| formula | space group | theory | surface energy σ [J/m²] |
|---|---|---|---|
| Al4Si3O12 (100) surface | I-42d | DFT-r2SCAN | 1.9 |